Computed values

bare W(110), surface W atom (bonded to 10 W, and to Cl of the adsorbate; 0.1 Å above the adsorbate-free surface's top heavy atom) beside intact adsorbed SiMe3Cl, coverage 0.88 per nm²
functional: r2SCAN ΔSCF on r2SCAN+rVV10 geometries
remark: its lab check passed, but had no case like this; at best metastable, as a reacted form is lower
BE(W 4f7/2) relative to the Fermi edge with single-line experimental calibration: 31.28 eV
W 4f7/2 binding energy shift relative to the substrate peak: -0.11 eV
ΔBE_initial(W 4f7/2) vs. substrate peak: 0.09 eV
final-state term of ΔEB(W 4f7/2) relative to the substrate peak: -0.20 eV